Simulation summary

## NiPdCo3 [R3m], (11-20) surface, 8.9 Å slab
DFT (PBEsol) results
DOS near EF (about ±0.2 eV): 1.137 states/eV per atom
DOS spin polarization near EF: -69.10 %
maximum atom-resolved spin moment: 1.966 Bohr magnetons

## palmierite-type Ba3Nb2O8 [R-3m], Sb substituting for Nb, 1 in 4
hybrid DFT (HSE06) results
remark: doubtful: it includes the strain energy of another functional's geometry
energy of substitution: 5.44 eV

## HCoOCl [P63mc], (11-20) surface, 8.2 Å film
HISS results
calculated energy band gap: 5.60 eV

## LaTeCl [P4/nmm]
hybrid DFT (HSE06) results
calculated energy band gap: 1.09 eV